DFT results

Cu2GaFeO4 [P-6m2, no. 187] by GGA-PBEsol (remark: doubtful) => average volume per atom 10 Å^3/atom
SeS [P1], at 1.5 GPa by r²SCAN+D4 (remark: doubtful) => hole eff. mass (directional harmonic avg.) 0.542 mₑ
TaAg5Zn4 [P4/mmm, no. 123] by DFT-LDA => average volume per atom 15 Å^3/atom
Co4NiCu [P3m1, no. 156] by r²SCAN => formation energy from the elements 0.0 eV/atom